First-principles data

1. orthorhombic Ti2SiGe (Pmn2_1): MACE-MPA-0 (machine-learned potential) (remark: without LO-TO splitting) highest Γ-point phonon frequency 344 cm-1
2. FeMoAs2 (Pmn21): PET-OMat-S (machine-learned potential) (remark: without LO-TO splitting) highest Γ-point phonon frequency 294 cm-1
3. rhombohedral CuInSSe (R3m): PET-MAD-S 1.6 (machine-learned potential) (remark: without LO-TO splitting) highest Γ-point phonon frequency 347 cm-1
4. monoclinic BiSbSTe2 (Pm): PET-OMat-S (machine-learned potential) (remark: without LO-TO splitting) highest Γ-point phonon frequency 228 cm-1
5. rhombohedral In4AlP3As2 (R3m): PET-OMAD-S+D3(BJ) (machine-learned potential) (remark: without LO-TO splitting) highest Γ-point phonon frequency 437 cm-1
6. orthorhombic Si9C (Imm2): MACE-MPA-0 (machine-learned potential) (remark: without LO-TO splitting) highest Γ-point phonon frequency 522 cm-1
7. trigonal CdHgZn2S4 (P3m1): GGA-PBE (remark: without LO-TO splitting) highest Γ-point phonon frequency 320 cm-1
8. monoclinic Ru2GaP (P2_1): PET-MAD-S 1.6+D3(BJ) (machine-learned potential) (remark: without LO-TO splitting) highest Γ-point phonon frequency 454 cm-1